Simulation summary

At the TASK on r2SCAN geometries level, cubic SrTiO3 (Pm-3m) with Nb at 3.7% of the Ti positions and a dopant density of 6.2 × 10²⁰ /cm³ (periodically repeated neutral dopants, lattice constants fixed at the undoped r2SCAN values, no SOC) (remark: not checked against measurements; forms that distort the whole host were lower) shows a shift on doping of the lowest level into which the valence band edge splits of -0.144 eV, a spectral weight of the lowest level into which the valence band edge splits of 11 %, a shift on doping of the second-lowest level into which the valence band edge splits of -0.035 eV and a spectral weight of the second-lowest level into which the valence band edge splits of 89 %. At the TASK on r2SCAN+rVV10 geometries level, Os-doped 2H-MoS2 (P63/mmc) with 4.17% of Mo sites substituted (7.7×10²⁰ cm⁻³) (no SOC, bulk layered, periodic neutral dopants at the undoped r2SCAN+rVV10 lattice constants, mm2 site) (remark: not checked against measurements) shows a shift on doping of the lowest level into which the valence band edge splits of -0.076 eV, a spectral weight of the lowest level into which the valence band edge splits of 87 %, a shift on doping of the second-lowest level into which the valence band edge splits of 0.219 eV and a spectral weight of the second-lowest level into which the valence band edge splits of 10 %.